DFT-r2SCAN run on θ-Al2O3 [C2/m], C on O's site next to a vacancy of O, in the lowest form on its migration path (remark: depends on the cell's size; not checked against measurements) finished: relaxation volume of the defect with charge 0 = 3.0 Å^3